DFT results

We ran r2SCAN+rVV10 on monoclinic BiSb3F20 (space group C2) and found that its formation energy per atom is -2.33 eV/atom. We ran r2SCAN+rVV10 on orthorhombic MnHfAs (space group Pnma) and found that its formation energy per atom is -0.80 eV/atom. We ran r2SCAN on cubic GaPdLi2 (space group F-43m) and found that its formation energy per atom is -0.54 eV/atom. We ran r2SCAN on C15 HfFe2 (space group Fd-3m) and found that its formation energy per atom is -0.26 eV/atom. We ran HSE06+D3 on rhombohedral AlCdSbTe (space group R3m) and found that its formation energy per atom is -0.31 eV/atom. When rhombohedral AgY2S (space group R-3m) is calculated with r2SCAN, the formation energy per atom is -1.21 eV/atom. When hexagonal InPt2Ac (space group P6_3/mmc) is calculated with r2SCAN, the formation energy per atom is -1.00 eV/atom. We ran r2SCAN on Cs2CeO3 (space group Cmc21) and found that its formation energy per atom is -2.52 eV/atom.